First-principles data

Q: What does DD-PBE0 on HSE06 geometries give for interstitial C adjacent to F at an interstitial site in 4H-SiC (#186) (4H polytype, charge state -2, S = 1/2, approximately Cs symmetry)?
A: The spin population summed over all C atoms is 0.77 electrons, the spin population summed over all F atoms is 0.00 electrons and the spin population summed over all Si atoms is 0.23 electrons.